Simulation summary

ReLaK2N4 [I-4]; TM; orientationally averaged effective hole mass (harmonic average): 2.538 m₀